DFT results

We ran DFT-PBE on WC-type niobium nitride (P-6m2) (remark: without LO-TO splitting) and found that its highest zone-center phonon is 521 cm-1.

We ran HSE06@PBE on Cs₂BaSnBr₂Cl₄ (I4/mmm) (in the Cs₂PbSnBr₂Cl₄ lattice) and found that its calculated smallest direct gap is 3.849 eV.

We ran B3PW91 on InAlAsSb (Pm) (+1.5% uniaxial strain along [100]) (remark: doubtful: the run may have ended in a false, metastable or unconverged electronic or spin state) and found that its calculated band gap is 0.30 eV.

When BaGa₂As₂ (P2₁/c) (biaxially strained by -4.5% in the (010) plane, cell otherwise fixed) is calculated with HSE06@PBE, the calculated band gap is 1.76 eV.

When MnCuZnAl (P4mm) (at 8 GPa) is calculated with DFT-PBE, the magnetic moment is 0.57 μB/atom.

When Hf₂WMo₂C₅ (R-3m) is calculated with PET-OMat-S (machine-learned potential), the shear modulus (Hill average) is 162.9 GPa, the Young's modulus (Hill average) is 411.3 GPa, the elastic constant C11 is 490.6 GPa, the elastic constant C12 is 169.6 GPa, the elastic constant C13 is 205.6 GPa and the elastic constant C33 is 456.6 GPa.

When FePtPdNi (Pmmm) (uniaxial [010] strain of +1%) is calculated with MACE-MPA-0 (machine-learned potential), the volume is 13.7 Å³/atom.

We ran SevenNet-0 (machine-learned potential) on MgLa₂O₄ (I4/mmm) and found that its volume is 13.8 Å³/atom.